We ran DFT-r2SCAN on neutral gold on the zinc site (AuZn) (site 1 of 3) in Al₃Zn₄AuLa₂ (space group P4̄m2, #115) (30-atom supercell) and found that its density of states within about 0.4 eV of the Fermi level is 0.487 states/eV per atom.

When Bi₃In₃S₈ (space group R3̄m, #166) is calculated with DFT-r2SCAN, the density of states within about 0.4 eV of the Fermi level is 0.230 states/eV per atom.

We ran r2SCAN+SOC on a silicon atom occupying an indium lattice site (SiIn) in Ga₂InLa₄ (space group R3̄m, #166) (1 in every 4 substituted) and found that its density of states within about 0.4 eV of the Fermi level is 0.880 states/eV per atom.

We ran DFT (LDA) on GaTaSc (space group P4/nmm, #129) and found that its density of states within about 0.4 eV of the Fermi level is 0.736 states/eV per atom.

We ran r2SCAN+SOC on CaSr₂Ba₈ (space group P1̄, #2) and found that its density of states within about 0.4 eV of the Fermi level is 1.452 states/eV per atom.

We ran SOGGA11 on MnCsAs (space group P4/nmm, #129) (remark: doubtful: the cell's symmetry or starting geometry may have kept it from a lower structure) and found that its density of states within about 0.4 eV of the Fermi level is 0.427 states/eV per atom.

When Mg4RhAu2Ag (space group R-3m) is calculated with rev-vdW-DF2, the density of states within about 0.4 eV of the Fermi level is 0.326 states/eV per atom.

We ran DFT-PBEsol on a silicon atom occupying a tin lattice site (SiSn) in δ-SnAu (space group P6₃/mmc, #194) (x_Si = 12.5%) and found that its density of states within about 0.4 eV of the Fermi level is 0.360 states/eV per atom.

When Ga substituting for Ge (site 2 of 3) in ZrMn6Ge6 (space group P6/mmm) (5.56% Ga) is calculated with DFT-PBEsol, the density of states within about 0.4 eV of the Fermi level is 0.598 states/eV per atom, the spin polarisation near the Fermi level is 13.15 %, the net spin moment of the cell is 33.92 μB and the largest spin moment on one atom is 1.991 μB.

When a neutral He interstitial in Y8CP3Se3 (space group R-3m) (30-atom cell) is calculated with DFT-PBEsol, the density of states within about 0.4 eV of the Fermi level is 0.451 states/eV per atom.

We ran HISS on a tin atom occupying a germanium lattice site (SnGe) (site 1 of 2) in Ge₃Te₄ (space group R3̄m, #166) (1 in every 12 substituted) and found that its density of states within about 0.4 eV of the Fermi level is 0.451 states/eV per atom.

When Sn substituting for Ga in SrZn3Ga (space group I4mm) (1 in 5) is calculated with DFT-HSE06, the density of states within about 0.4 eV of the Fermi level is 0.365 states/eV per atom.

We ran HISS on a lead atom occupying a titanium lattice site (PbTi) (11-fold site) in SnTi₂ (space group P6₃/mmc, #194) (1 in every 24 substituted) and found that its density of states within about 0.4 eV of the Fermi level is 0.435 states/eV per atom.

We ran TM on Li substituting for In in PtIn2 (space group Fm-3m) (1 in 16) and found that its density of states within about 0.4 eV of the Fermi level is 0.387 states/eV per atom.

We ran DFT-r2SCAN on neutral iron on the cobalt site (FeCo) (next to 4 Fe, 5 Ni and 3 Pt) in Ni₄Pt₃Co₂Fe₃ (space group Pm, #6) (24-atom supercell) and found that its density of states within about 0.4 eV of the Fermi level is 0.575 states/eV per atom, its spin polarisation near the Fermi level is -45.12 %, its net spin moment of the cell is 34.98 μB and its largest spin moment on one atom is 3.200 μB.

We ran DFT-PBEsol on a neutral vacancy on the bismuth sublattice (VBi) in BiSrAs (space group Cmcm, #63) (30-atom supercell) and found that its density of states within about 0.4 eV of the Fermi level is 0.401 states/eV per atom.